1. BaCu2Sn (R-3m), cell parameters taken from BaAu2Sn: DFT (r2SCAN) density of states within about 0.2 eV of the Fermi level 0.290 states/eV per atom, mean Fermi velocity 6.569 10⁵ m/s, Drude plasma energy (mean over directions) 3.618 eV, Drude plasma energy (in the basal plane) 4.211 eV, resistivity times mean free path, ρλ (mean over directions) 27.25 10⁻¹⁶ Ω m², resistivity times mean free path, ρλ (in the basal plane) 20.93 10⁻¹⁶ Ω m²